First-principles data

| Compound | Space group | Theory | Result |
|---|---|---|---|
| NbHf2Se6 | Immm | DFT-PBEsol | electronic DOS in a window of about ±0.2 eV centered on the Fermi energy 0.795 states/eV per atom |
| WMg2GeO6 | R3 | MACE-MPA-0 (machine-learned potential) | cell volume per atom 11.7 Å³ per atom |
| In2SeS | P-6m2 | PBE+D3(BJ) | hole eff. mass (directional harmonic avg.) 0.155 m₀; Voigt–Reuss–Hill shear modulus 15.59 GPa; E_VRH 39.62 GPa; elastic stiffness constant C11 68.48 GPa; elastic stiffness constant C12 23.80 GPa |
| MgSr | Pm-3m | DFT-r2SCAN | computed bandgap 0.00 eV |